* HfZrO4 (Pc), W on Hf's site next to a vacancy of Zr, an ordered alloy, in its lowest form at each charge: DD-r2SCAN (remark: not checked against measurements) ΔV_rel (q = -2, EF = EV) 5.4 Å^3, defect relaxation volume in charge state -2 at EF = E_CBM 1.1 Å^3, ∂E^f/∂ε_biax, (001) plane, tensile ε > 0, q = -2, EF = VBM -63 meV/%, formation energy strain slope, uniaxial tension ∥ [100], q = -2, EF − E_VBM = 0 -25 meV/%
* α-Al2O3 (No. 167), Ca(Al) center, in its lowest form at each charge: DD-r2SCAN (remark: not checked against measurements) ΔV_rel (q = -1, EF = EV) 12.5 Å^3, defect relaxation volume in charge state -1 at EF = E_CBM 4.5 Å^3, ∂E^f/∂ε_biax, (001) plane, tensile ε > 0, q = -1, EF = VBM -505 meV/%, formation energy strain slope, uniaxial tension ∥ [100], q = -1, EF − E_VBM = 0 -178 meV/%
* zinc-blende SiGe (F-43m), interstitial vanadium (V, which isn't a vacancy), an ordered alloy, in its lowest form at each charge: HSE06 (remark: the spin is unsure; not checked against measurements) relaxation volume in charge state 0 3.6 Å^3, biaxial strain coefficient of the formation energy, (001) plane, tensile strain positive, charge state q = 0 -25 meV/%, dE_f/dε for uniaxial stress ∥ [110] (ε > 0 in tension, q = 0, min. over orientations) -19 meV/%, highest slope of formation energy vs. tensile strain among defect orientations, uniaxial stress along [110], charge 0 -5 meV/%
* alpha-quartz SiO2 (No. 154), Cu(i)–N(O) pair, in its lowest form at each charge: HSE06 (remark: not checked against measurements) ΔV_rel (q = +1, EF = EV) 12.4 Å^3, defect relaxation volume in charge state +1 at EF = E_CBM 29.3 Å^3
* bixbyite In2O3 (Ia-3), Si on In's site next to interstitial O, in its lowest form at each charge: DD-r2SCAN (remark: not checked against measurements) ΔV_rel (q = -1, EF = EV) 5.6 Å^3, defect relaxation volume in charge state -1 at EF = E_CBM -0.1 Å^3, lower bound over defect orientations of the formation energy change per unit tensile biaxial strain in the (001) plane, charge -1, Fermi level at VBM -123 meV/%, biaxial strain coefficient of the defect formation energy ((001) plane, tensile positive), highest value over all orientations, charge state -1, Fermi energy at the valence-band edge -8 meV/%, strain derivative of the defect formation energy for uniaxial stress along [110] (tensile strain positive), charge state -1, EF at the VBM, minimum over defect orientations -146 meV/%, maximum strain derivative of the defect formation energy over orientations, uniaxial tension along [110], charge state -1, Fermi level at the VBM 81 meV/%
* PdSi (No. 62), Si(Pd) center: r2SCAN defect relaxation volume (96-site supercell) 4.2 Å^3, QTAIM charge of the Si antisite atom 0.16 e
* monoclinic HfO2 (P21/c), Sn on Hf's site next to a vacancy of O, in its lowest form at each charge: HSE06 (remark: not checked against measurements) ΔV_rel (q = -1, EF = EV) 5.4 Å^3, defect relaxation volume in charge state -1 at EF = E_CBM 5.3 Å^3
* beta-Ga2O3 (No. 12), H(i)–C(O) pair, in its lowest form at each charge: HSE06 (remark: not checked against measurements) ΔV_rel (q = +3, EF = EV) 8.6 Å^3, defect relaxation volume in charge state +3 at EF = E_CBM 30.9 Å^3, ∂E^f/∂ε_biax, (001) plane, tensile ε > 0, q = +3, EF = VBM -8 meV/%, formation energy strain slope, uniaxial tension ∥ [100], q = +3, EF − E_VBM = 0 107 meV/%
* Ni2Al3 (P-3m1), Mg on Ni's site: r2SCAN defect relaxation volume (180-site supercell) 12.6 Å^3, distance from the point-defect atom to the closest aluminum atom 2.55 Å, Bader charge on the Mg point-defect atom 1.49 e
* TiAlN2 (No. 141), F trapped at a vacancy of N, F next to 3 Al and 3 Ti: r2SCAN (remark: rough, from a coarse k-mesh) relaxation volume ΔV_rel 3.9 Å^3
* cubic GaP, Li(Ga) center, in its lowest form at each charge: HSE06 (remark: not checked against measurements) ΔV_rel (q = -2, EF = EV) -0.1 Å^3, defect relaxation volume in charge state -2 at EF = E_CBM 6.3 Å^3, ∂E^f/∂ε_biax, (001) plane, tensile ε > 0, q = -2, EF = VBM 1 meV/%, formation energy strain slope, uniaxial tension ∥ [110], q = -2, EF − E_VBM = 0 0 meV/%
* diamond cubic Si (Fd-3m), N on Si's site next to interstitial Ni, in its lowest form at each charge: r2SCAN ΔV_rel (q = +1, EF = EV) -12.5 Å^3, defect relaxation volume in charge state +1 at EF = E_CBM -15.3 Å^3, lower bound over defect orientations of the formation energy change per unit tensile biaxial strain in the (001) plane, charge +1, Fermi level at VBM 85 meV/%, biaxial strain coefficient of the defect formation energy ((001) plane, tensile positive), highest value over all orientations, charge state +1, Fermi energy at the valence-band edge 113 meV/%, strain derivative of the defect formation energy for uniaxial stress along [110] (tensile strain positive), charge state +1, EF at the VBM, minimum over defect orientations -6 meV/%, maximum strain derivative of the defect formation energy over orientations, uniaxial tension along [110], charge state +1, Fermi level at the VBM 89 meV/%